DFT results

With DFT-r2SCAN, we obtain for the (13-40) surface plane of thallous phosphate (space group P6_3, #173) (a half layer of Tl2O2 termination above 2 Tl, PO, 2 O, a half layer of Tl2O2 and 2 Tl) a surface energy of 0.18 J/m2.
With r2SCAN+rVV10, we obtain for the (102) surface of LiLaBi2 (space group P4/nmm) (ending in LiLaBi over Bi) a surface energy of 0.78 J/m2.
With DFT-r2SCAN, we obtain for the (121) surface of LuAlO3 (space group Imma) (ending in 2 O over O) a surface energy of 1.50 J/m2.
Calculations on the (10-1) surface plane of Mg4TiN4 (space group P-1, #2) (Mg termination above N, Mg, N, Mg and MgN) with DFT-r2SCAN yield a surface energy of 1.44 J/m2.
Calculations on the (100) surface of YScSb (space group P4/nmm) (ending in half a plane of YScSb over YScSb) with DFT-r2SCAN yield a surface energy of 1.29 J/m2.
With r2SCAN+rVV10, we obtain for the (001) surface of C20H24N2O14Rb2 (space group P-1) (ending in H over HO2) a surface energy of 0.27 J/m2.
Calculations on the (10-17) surface plane of ilmenite-type zinc metastannate (space group R-3, #148) (O termination above ZnO and SnO) with DFT-r2SCAN yield a surface energy of 0.87 J/m2.
With r2SCAN+U, we obtain for the (31-1) surface plane of Mn2Sn3O8 (space group C2/m, #12) (O termination above SnO2) a surface energy of 0.98 J/m2.
Calculations on the (001) surface plane of YAlGe (space group Cmcm, #63) (a half layer of Al termination above YGe) with DFT-r2SCAN yield a surface energy of 1.15 J/m2.
Calculations on the (110) surface plane of Ti2Rh (space group I4/mmm, #139) (Ti2Rh termination above Ti2Rh) with DFT-r2SCAN yield a surface energy of 2.29 J/m2.
Calculations on the (114) surface plane of Sr3Pd2Ag2Ge4 (space group Immm, #71) (Ge termination above Ge and SrAg) with DFT-r2SCAN yield a surface energy of 0.77 J/m2.
Calculations on the (0001) surface plane of GdCuGe (space group P6_3/mmc, #194) (a half layer of Gd termination above CuGe) with DFT-r2SCAN yield a surface energy of 1.54 J/m2.